Compound, Space group, System, Method, Remark, Energy of substitution [eV]
GaScYN3, "P3m1, No. 156", "substitutional Sn impurity at the Ga site, substituted fraction x = 1/4", DFT (PBEsol), -, 0.83
GaZnAu, "P31m, No. 157", "substitutional Cu impurity at the Au site (next to 6 Ga and 3 Zn), substituted fraction x = 1/9", r2SCAN+SOC, doubtful: it includes the strain energy of another functional's geometry, 0.27
SnSi4Ge5, "Cm, No. 8", "substitutional Ga impurity at the Si site (site 4 of 4), substituted fraction x = 1/12", DFT-LDA, doubtful: it includes the strain energy of another functional's geometry, 0.01
Na2NBr, P-6m2, "O substituting for N, 1 in 8", r2SCAN meta-GGA, -, -2.04
SnTiS3Se, "P3m1, No. 156", "substitutional Te impurity at the Se site, substituted fraction x = 1/4", PBE+D3(BJ), -, 0.48
Mg2GeSiN4, "P2_1, No. 4", "substitutional Al impurity at the Si site, substituted fraction x = 1/4", PBEsol+D3, doubtful: it includes the strain energy of another functional's geometry, 2.32
TiPbSr2O6, "P4mm, No. 99", "substitutional Ta impurity at the Ti site, substituted fraction x = 1/4", DFT (PBEsol), doubtful: it includes the strain energy of another functional's geometry, -0.03
GaInSe2, "R3m, No. 160", "substitutional Sb impurity at the Se site (next to 3 In), substituted fraction x = 1/14", PBE+D3(BJ), -, 1.91
C15 Ir2Y, "Fd-3m, No. 227", "substitutional Sc impurity at the Y site, substituted fraction x = 1/8", r2SCAN meta-GGA, -, 0.26
Si2GeSn, "R3m, No. 160", "substitutional Bi impurity at the Sn site, substituted fraction x = 1/7", DFT-LDA, doubtful: it includes the strain energy of another functional's geometry, 1.04
pyrite FeS2, -, "substitutional Ir impurity at the Fe site, substituted fraction x = 1/8", MACE-MPA-0 (machine-learned potential), -, 0.48
Al2CuIr, "P6_3mc, No. 186", "substitutional Au impurity at the Ir site, substituted fraction x = 1/8", DFT (PBE), doubtful: it includes the strain energy of another functional's geometry, 0.53
GaInCu2O4, "P-3m1, No. 164", "substitutional Zn impurity at the Ga site, substituted fraction x = 1/4", DFT (PBE), -, 1.38
15R-SiC, -, "substitutional B impurity at the Si site (site 4 of 5), substituted fraction x = 1/20", MACE-MPA-0 (machine-learned potential), -, 1.58
SnSi4C5, "P3m1, No. 156", "substitutional Ge impurity at the Sn site, substituted fraction x = 1/4", DFT-LDA, -, -1.93
NiCo3Si8, "Cmmm, No. 65", "substitutional Ru impurity at the Co site (site 2 of 2), substituted fraction x = 1/6", AM05, doubtful: it includes the strain energy of another functional's geometry, 1.05